According to r²SCAN+U, C2 Fe1 O6 Zn1 in P-1 has a band-gap shift per unit pressure of -16.3 meV/GPa, a computed ∂Eg/∂(ln V) of 2.03 eV, a computed direct band gap deformation potential ∂Eg,dir/∂ln V of 1.78 eV, a volume dependence of the magnetic moment, ∂ln m/∂ln V of 0.02 and a bulk modulus of 124 GPa. At the r²SCAN+rVV10 level, Au1 S2 Se1 Sn1 Y1 in Cmcm shows a band-gap shift per unit pressure of -133 meV/GPa, a computed ∂Eg/∂(ln V) of 5.96 eV, a computed direct band gap deformation potential ∂Eg,dir/∂ln V of 3.33 eV and a bulk modulus of 44.9 GPa. At the r²SCAN+rVV10 level, C7H6CdN4S2 in P21/c shows a band-gap shift per unit pressure of -36.2 meV/GPa, a computed ∂Eg/∂(ln V) of 0.60 eV, a computed direct band gap deformation potential ∂Eg,dir/∂ln V of 0.81 eV and a bulk modulus of 16.4 GPa. At the r²SCAN+U level, O5 P1 V1 Zn1 in C2/c shows a band-gap shift per unit pressure of -1.7 meV/GPa, a computed ∂Eg/∂(ln V) of 0.25 eV, a computed direct band gap deformation potential ∂Eg,dir/∂ln V of -0.50 eV, a volume dependence of the magnetic moment, ∂ln m/∂ln V of 0.20 and a bulk modulus of 143 GPa.